* As₄BeGe₂Zn (space group I-4): DFT-r2SCAN (remark: no self-trapped carrier was found) hole self-trapping energy 0.00 eV